{"formula": "BaSiF6", "sg": "Fm-3m", "measured": "BaSiF6 (R-3m): density = 4.279 g/cm³ (listed as specific gravity)", "xc": "PBEsol", "crystallographic density D_x [g/cm^3]": 3.000, "mean nearest-neighbour distance [Å]": 1.811, "lattice parameter a [Å]": 8.521}
{"formula": "Al4GaSb4As", "sg": "Imm2", "xc": "r2SCAN", "crystallographic density D_x [g/cm^3]": 4.395, "mean nearest-neighbour distance [Å]": 2.615, "lattice parameter a [Å]": 4.296, "b-axis lattice constant [Å]": 4.298, "cell parameter along the c axis [Å]": 30.27, "average nearest-neighbor distance at the 4-coordinate Sb site [Å]": 2.654}
{"formula": "tetragonal SrRuGa", "sg": "P4/nmm", "xc": "PBEsol", "crystallographic density D_x [g/cm^3]": 6.187, "mean nearest-neighbour distance [Å]": 2.689, "lattice parameter a [Å]": 4.544, "cell parameter along the c axis [Å]": 6.717, "average nearest-neighbor distance at the 4-coordinate Ru site [Å]": 2.484}
{"formula": "tetragonal TiRhCu2", "sg": "P4/nmm", "xc": "r2SCAN", "crystallographic density D_x [g/cm^3]": 8.668, "mean nearest-neighbour distance [Å]": 2.516, "lattice parameter a [Å]": 3.121, "cell parameter along the c axis [Å]": 10.93, "average nearest-neighbor distance at the 10-coordinate Rh site [Å]": 2.643}
{"formula": "NbPd2", "sg": "Immm", "xc": "PBEsol", "crystallographic density D_x [g/cm^3]": 11.10, "mean nearest-neighbour distance [Å]": 2.777, "lattice parameter a [Å]": 2.803, "b-axis lattice constant [Å]": 3.912, "cell parameter along the c axis [Å]": 8.347, "average nearest-neighbor distance at the 12-coordinate Pd site [Å]": 2.784}
{"formula": "monoclinic LiTaNb2O8", "sg": "Cm", "xc": "r2SCAN", "crystallographic density D_x [g/cm^3]": 5.210, "mean nearest-neighbour distance [Å]": 1.877, "lattice parameter a [Å]": 12.97, "b-axis lattice constant [Å]": 3.832, "cell parameter along the c axis [Å]": 6.768, "conventional-cell β [degrees]": 108.0}
{"formula": "tetragonal CsNaZnS2", "sg": "I-4m2", "xc": "r2SCAN", "crystallographic density D_x [g/cm^3]": 3.682, "mean nearest-neighbour distance [Å]": 2.768, "lattice parameter a [Å]": 4.259, "cell parameter along the c axis [Å]": 14.19, "average nearest-neighbor distance at the 4-coordinate Zn site [Å]": 2.530}
{"formula": "orthorhombic ZnHg4SSe4", "sg": "Imm2", "xc": "r2SCAN", "crystallographic density D_x [g/cm^3]": 7.390, "mean nearest-neighbour distance [Å]": 2.586, "lattice parameter a [Å]": 4.223, "b-axis lattice constant [Å]": 4.250, "cell parameter along the c axis [Å]": 30.44, "average nearest-neighbor distance at the 4-coordinate Hg site [Å]": 2.654}